First-principles data

NbMoN [P4/nmm, tetragonal], neutral Nb vacancy, 24 atoms per supercell / HSE06 / density of states N(E) averaged over approximately EF ± 0.4 eV: 0.262 states/eV per atom
Sr2Pt4NiSi3 [P-4m2] / HSE06 / density of states N(E) averaged over approximately EF ± 0.4 eV: 0.482 states/eV per atom
Y6Rh5Pd [Cmmm, orthorhombic], neutral Rh vacancy (site 2 of 3), 36 atoms per supercell / PBEsol / density of states N(E) averaged over approximately EF ± 0.4 eV: 0.512 states/eV per atom
ordered PtSe1.5Te0.5 [P2/m, monoclinic], As atom occupying a Te lattice site, on 1 of 4 sublattice sites / rev-vdW-DF2 / density of states N(E) averaged over approximately EF ± 0.4 eV: 0.261 states/eV per atom